Simulation summary

## amorphous Si3N4 with 4.3 NH2 and 4.3 NH per nm², reaction N-H* + Hf(MeCp)2Me2 → N-Hf(MeCp)Me2* + MeCpH (Hf(MeCp)2Me2 = dimethylbis(methylcyclopentadienyl)hafnium), 2.33 nm² cell
r2SCAN+rVV10 results
remark: its edge-sharing tetrahedra may be unusually reactive; one patch of a glass that a learned potential made; the slab has a lower form
final-state (FS) bond length of the new Hf–N bond: 2.05 Å

## SiH2Cl2 adsorbed on bare rutile TiO2(110), coverage 0.87 per nm², intact
r2SCAN+rVV10 results
remark: at best metastable, as a reacted form is lower in r2SCAN+rVV10
shortest Cl_ads–Ti_surf bond distance: 2.89 Å
largest change in Si-Cl bond length on adsorption: 0.021 Å
largest change in Si-H bond length on adsorption: -0.010 Å

## clean TiN(100), reaction Ru(dmbd)(CO)3 → Ru(CO)3* + dmbd* (Ru(dmbd)(CO)3 = tricarbonyl(2,3-dimethylbutadiene)ruthenium) at a full inhibitor layer of trimethoxy(propyl)silane (bound by Si(nPr)(OMe)3 → SiC5H13O2* + CH3O*; 1.7 per nm²), less one molecule per cell,, 1.78 nm² cell
optB88-vdW//r2SCAN+rVV10 results
remark: not checked against measurements; an unconfirmed saddle
apparent activation energy relative to the separated reactants: -0.52 eV
energy barrier with respect to the adsorbed state: 1.06 eV
transition-state destabilization by the inhibitor (positive if raised), inhibited minus uninhibited surface at their respective best sites: 0.41 eV

## an isolated pair of neutral Na and K atoms, lowest electronic state found, relative to the separate atoms
scalar-relativistic ωB97M-V results
remark: not checked against measurements
pair interaction energy at an interatomic distance of 2.6 Å: -0.182 eV
pair interaction energy at an interatomic distance of 2.8 Å: -0.436 eV

## the gas-phase ion-pair formation e⁻ + CoS → Co⁺ + S⁻ + e⁻
PBE0-D3(BJ)//ωB97X-D3(BJ) results
remark: not checked against measurements
E_th (thermochemical, 0 K): 9.14 eV

## amorphous In-Zn oxide (In:Zn = 1:1), O atom (bonded to 1 In and 2 Zn; to 1 In and 3 Zn without the defect; 2.97 Å from the defect) at an O vacancy (charge 0; the missing O was bonded to 3 In and 1 Zn; nearest metals In at 2.0 Å, In at 2.4 Å, Zn at 2.6 Å, In at 2.8 Å and Zn at 3.4 Å)
r²SCAN results
remark: such values missed their lab check; a learned potential made the glass
nuclear quadrupole coupling constant C_Q of ¹⁷O: 4.17 MHz
EFG asymmetry parameter η: 0.52

## layered hexagonal GaN doped with 16.7 cat% B, held flat, clamped to the wurtzite phase's (0001) plane at -3% biaxial strain, one quasi-random Ga40B8N48 cell
PBEsol results
remark: not checked against measurements
ΔE vs. wurtzite film: 448.7 meV per formula unit

## dissociation of adsorbed Rh(C2H4)(acac) into adsorbed Rh(C2H4) and adsorbed acetylacetonate on the (211) surface of Rh, acac: acetylacetonate
harmonic transition-state theory on r2SCAN+rVV10//rev-vdW-DF2 results
remark: the same calculation in rev-vdW-DF2 missed its lab check on barriers; the slab's lower magnetic state isn't used
log10 of the forward rate constant in s⁻¹ at 200 °C: 9.8
log10 of the forward rate constant in s⁻¹ at 300 °C: 10.4
log10 of the forward rate constant in s⁻¹ at 400 °C: 10.8
base-10 logarithm of the per-site reverse rate constant in s⁻¹ at 300 °C and unit coverages: 6.9

## amorphous HfO2 with 6.7 OH/nm², (cyclopentadienyl)tris(dimethylamido)hafnium adsorbed on a full inhibitor layer of acetylacetone (enol) (bound by Hacac + OH* → C5H7O2* + H2O; 3.3 per nm²), 1.19 nm² cell
transition-state theory on ωB97M-V//r2SCAN+rVV10 results
remark: not checked against measurements; one patch of a glass that a learned potential made; with estimated vibrations
log10 k_des (k_des in s⁻¹) for desorption of the intact molecule at 150 °C: 9.9
log10 k_des (k_des in s⁻¹) for desorption of the intact molecule at 250 °C: 11.7
log10 k_des (k_des in s⁻¹) for desorption of the intact molecule at 350 °C: 12.9

## amorphous-phase AlF3, reaction Al* + 3 F* + 3 SiBr4(g) → Al vacancy + AlBr3(g) + 3 SiFBr3(g) at a top Al atom (originally bonded to 5 F), 1.39 nm² cell
r2SCAN+rVV10 results
remark: this method missed its lab check on which materials etch; one site of one small amorphous model
total reaction energy per atom removed: 3.41 eV

## rutile TiO2 with 2 Al for Ti and 1 O vacancy in 8 formula units, lowest arrangement found, (101) film clamped to the lattice of RuO2, space group P1
r2SCAN+rVV10 results
remark: not checked against measurements
elastic strain energy relative to the stress-free state: 2.9 meV per formula unit
average in-plane normal stress (positive in tension): -1.3 GPa
in-plane film strain due to the basal lattice mismatch (positive if tensile): -1.49 %
ε_in-plane imposed through lattice constant c (tensile strain positive): 5.16 %

## InGaZnO4 quenched into the amorphous state at 270 K ps⁻¹, In atom (neighbours O at 2.02, 2.10, 2.13, 2.14 and 2.40 Å; nearest metal Zn at 2.90 Å; 2.48 Å from the defect) at an O vacancy (charge +1; the missing O was bonded to 2 In and 1 Zn; nearest metals Zn at 1.9 Å, In at 2.2 Å, In at 2.5 Å, Zn at 2.8 Å and Zn at 3.1 Å)
r²SCAN results
remark: a learned potential made the glass; this form is never the stable one in HSE06
site-projected s spin magnetisation (PAW sphere): 0.002 electrons
p-projected spin density integrated over the atomic PAW sphere: 0.000 electrons
local d spin magnetization in the PAW sphere: 0.000 electrons

## two-atom system of uncharged Ne and Ag in free space, lowest electronic state found, positive if the Ag end is positive
scalar-relativistic r2SCAN results
dipole moment μ at an interatomic distance of 0.2 Å: -0.75 D
dipole moment μ at an interatomic distance of 0.25 Å: -1.22 D
dipole moment μ at an interatomic distance of 0.3 Å: -1.54 D
dipole moment μ at an interatomic distance of 0.35 Å: -1.92 D
dipole moment μ at an interatomic distance of 0.4 Å: -3.65 D
dipole moment μ at an interatomic distance of 0.45 Å: 2.45 D

## SiClN(CH3)2 adsorbed on RhSi(011) (MnP type, b < a < c setting) with Si termination
rev-vdW-DF2 results
smallest bond length between N of the adsorbate and Si of the surface: 1.97 Å
smallest bond length between Si of the adsorbate and Rh of the surface: 2.32 Å
shortest bond from adsorbate Si to surface Si: 2.82 Å
C–N bond length in the adsorbate: 1.49 Å
N–Si bond length in the adsorbate: 1.92 Å
Si–Cl bond length in the adsorbate: 2.10 Å

## clean GaN(10-10) surface, etch step *NH + HF(g) → F (on 1 Ga) + *NH-H (HF splitting its H-F bond; once the site has reacted with 1 HF), 0.99 nm² cell
r2SCAN+rVV10 results
highest occupied orbital energy of the initial slab on the absolute vacuum scale: -6.35 eV
LUMO level of the slab before the etch step (E_vac = 0): -4.37 eV
dipole change Δμ per cell along the outward surface normal (TS minus starting surface): -0.08 e Å

## second transition state in the aqueous cleavage of the Ti-N bond of Ti(OH)3-NH2 (a cluster model of the oxidised surface of a nitride of Ti) by H3PO4, 3 further explicit waters, etchant at 1 mol/L, a path on which the metal first binds the new group; at this point: Ti-O forms
B3LYP-D4/C-PCM results
length of the Ti–N bond to the leaving group: 2.184 Å
imaginary frequency (absolute value): 95 cm^-1
Ti···O distance for the bond being formed: 2.878 Å
angle θ between the incipient bond and the bond to the leaving group (LG): 85 °

## CuBe2 [Fd-3m]
r2SCAN + Boltzmann transport results
remark: this method missed its lab check
intrinsic (phonon-limited) resistivity ρ at 295 K: 4.70 μΩ-cm
intrinsic (phonon-limited) resistivity ρ at 373 K: 6.62 μΩ-cm
intrinsic (phonon-limited) resistivity ρ at 673 K: 13.7 μΩ-cm

## TaC [Fm-3m], Ru migration by the vacancy mechanism, on C's site, paired with a vacancy of C
PBEsol on r2SCAN geometries results
remark: not checked against measurements; activation energies built on it missed their lab check
activation energy for migration in three dimensions: 2.73 eV
highest saddle-point energy for solute jumps, relative to the most stable solute–vacancy pair: 1.54 eV

## atomic H adsorbed on Ge(100)-(2×1), with one SH and one H on each dimer, and every SH on the same side of the row, coverage 0.78 per nm²
RPBE-D3//r2SCAN+rVV10 results
remark: not checked against measurements; a bond of the surface opens
binding energy to the surface (negative if bound): -1.56 eV
adsorption energy per half H2 molecule consumed, free H2 as reference: 0.73 eV

## gas-phase dissociation Si(allyl)(OMe)3⁺ (rearranged) → Si(OMe)3⁺ + allyl
ωB97M-V//ωB97X-D3(BJ) results
remark: not checked against measurements
E_diss at 0 K: 1.22 eV

## Ru(acac)3 adsorbed on Al-terminated RuAl(100) precovered with 1.2 acac per nm², 1.61 nm² cell, acac: acetylacetonate
rev-vdW-DF2 results
q_Bader(ads): -2.59 e
change in work function due to adsorption: 0.02 eV
top harmonic vibrational frequency of the adsorbed species: 3099 cm^-1

## gaseous IrO2Cl2, name: dichlorodioxoiridium
ωB97M-V without VV10//ωB97X-D3(BJ) results
dipole moment: 0.28 D

## amorphous In-Ga-Zn-O (In:Ga:Zn = 1:3:2), O atom (neighbours Ga at 1.81 Å (which has 4 O), Zn at 1.96 Å (4 O), In at 2.11 Å (5 O)), defect-free, quenched sample 2
LAK ΔSCF on r2SCAN geometries results
remark: not checked against measurements; a learned potential made the glass
O 1s binding energy relative to the average for oxygen in the defect-free film: -0.85 eV

## transition state of the gas-phase ligand exchange Rh(acac)3 + AlH3 → RhH(acac)2 + AlH2(acac), singlet path; acac: acetylacetonate
ωB97X-D3(BJ) results
incipient Al–O bond distance: 1.89 Å
MBO(Al···O) for the bond being formed: 0.48

## amorphous In-Ga-Zn oxide (In:Ga:Zn = 4:2:3), Zn atom (bonded to 4 O; to 5 O without the defect; 3.38 Å from the defect) at interstitial H (charge -1; as H on metal; nearest metals In at 1.8 Å, In at 2.0 Å, Ga at 2.8 Å, Zn at 3.3 Å and Zn at 3.4 Å)
LAK on r2SCAN geometries results
remark: such values missed their lab check; a learned potential made the glass; usually not the lowest form at this charge; includes a lasting rearrangement of the glass
⁶⁷Zn C_Q: -26.8 MHz

## cubic AlSb, interstitial silicon (Si_{i})
r2SCAN+rVV10 results
net atomic charge of Si from Bader analysis, defect charge state +2: -0.05 e
net atomic charge of Si from Bader analysis, defect charge state +1: -0.39 e
net atomic charge of Si from Bader analysis, defect charge state 0: -0.82 e
net atomic charge of Si from Bader analysis, defect charge state -2: -1.65 e

## CCHCCHCHCC adsorbed on Ru(0001)
RPBE//rev-vdW-DF2 results
remark: the same calculation in rev-vdW-DF2 missed its lab check
formation energy w.r.t. CH4(g) + H2(g): 9.55 eV

## dissociation of adsorbed CH3C(O)CHC(CH2)O into CH3C(O)CHCCH2* and O* on Si-terminated NiSi2(111)
harmonic transition-state theory on r2SCAN+rVV10//rev-vdW-DF2 results
remark: the same calculation in rev-vdW-DF2 missed its lab check on barriers; the surface itself rearranges
log10 of the forward rate constant in s⁻¹ at 200 °C: 5.1
log10 of the forward rate constant in s⁻¹ at 300 °C: 6.4
log10 of the forward rate constant in s⁻¹ at 400 °C: 7.3
base-10 logarithm of the per-site reverse rate constant in s⁻¹ at 300 °C and unit coverages: 6.0

## amorphous SiO2 with 4.1 OH/nm², reaction [CHO2]* + HfCp(NMe2)3 → NMe2* + [CHO2]Hf(C5H5)(NMe2)2 (HfCp(NMe2)3 = (cyclopentadienyl)tris(dimethylamido)hafnium) at a full inhibitor layer of HCOOH (bound by HCOOH + OH* → CHO2* + H2O; 4.1 per nm²), less one molecule per cell,, 1.45 nm² cell, gas at 10 Pa
transition-state theory on r2SCAN+rVV10 results
remark: not checked against measurements; from a constrained structure, not a true saddle; one patch of a glass that a learned potential made; the slab has a lower form; with estimated vibrations
log₁₀ of the Arrhenius prefactor for the surface reaction starting from the adsorbed state, in s⁻¹, at 250 °C: 10.2
lg(k/s⁻¹) for the reaction starting from the adsorbed state, 250 °C: 3.1

## atomic F adsorbed on bare wurtzite ZnO(10-10), coverage 0.75 per nm²
RPBE-D3//r2SCAN+rVV10 results
remark: not checked against measurements; a self-trapped state could be lower; the gap nearly closes, so it's sensitive to the cell and method
binding energy to the surface (negative if bound): -2.86 eV
adsorption energy per half F2 molecule consumed, free F2 as reference: -1.88 eV

## bcc Mo asymmetric Σ27 35.4° (1 -4 1)/(-11 -4 5) grain boundary with interstitial C, site ranked 57 of 67 from the most stable by a learned potential, 0.79 solute atoms per nm²
r²SCAN results
min. C-Mo interatomic distance, d_min: 1.98 Å
Bader charge of the C solute: -1.52 e
volume of the Voronoi polyhedron around the C solute: 9.5 Å3

## *SiHCl2 → *SiHCl + *Cl over Cu(111)
harmonic transition-state theory on optB88-vdW//rev-vdW-DF2 results
remark: the same calculation in rev-vdW-DF2 missed its lab check on barriers
log10 of the forward rate constant in s⁻¹ at 200 °C: 10.2
log10 of the forward rate constant in s⁻¹ at 300 °C: 10.7
log10 of the forward rate constant in s⁻¹ at 400 °C: 11.1
base-10 logarithm of the per-site reverse rate constant in s⁻¹ at 300 °C and unit coverages: 10.6